When LiYTe2 in I41/amd is calculated with DFT (LDA), the formation energy is -1.31 eV per atom. When LaGa2Si2 in P-3m1 is calculated with DFT-PBEsol, the formation energy is -0.39 eV per atom. We ran DFT-r2SCAN on PdCoNb4Ti6 in I4/mmm and found that its formation energy is -0.09 eV per atom. When CdLi2SiSe3Te in Cm is calculated with TPSS (remark: doubtful: it includes the strain energy of another functional's geometry), the formation energy is -0.77 eV per atom.